compound, symmetry, system, theory, E_vac − E_CBM [eV]
YF3, "P-3c1, No. 165", "(0001) surface, 3.5 Å film", hybrid DFT (HSE06), 1.67